DFT results

Q: What does LAK on r2SCAN geometries give for an O atom (bonded to 1 In, 1 Ga and 1 Zn; 3.90 Å from the defect) at interstitial H (charge -1; as a hydroxyl; nearest metals Zn at 2.4 Å, Ga at 2.6 Å, In at 2.6 Å, In at 2.7 Å and Ga at 2.9 Å) in low-density amorphous InGaZnO4 (5.24 g/cm³) (remark: such values missed their lab check; a learned potential made the glass; metals trap two of the electrons, and in HSE06 such forms are almost never as stable as charge +1)?
A: The ¹⁷O QCC (C_Q) is 4.15 MHz.